Formula & Space group & System & Functional & Computed signed energy gap Eg including SOC (negative for overlapping bands) [eV] \\
\hline
SrBiO3 & R3 & temperature: 900, doping: 19 & r2SCAN's bands with HSE06's correction to the gap (with spin-orbit coupling) & 2.92 \\